DFT results

U2N2ICl (#99) by PBEsol (remark: doubtful: the cell and its end members may not have kept one structure) -> energy of mixing from UNCl and UNI in the P4/nmm structure 12.77 meV/atom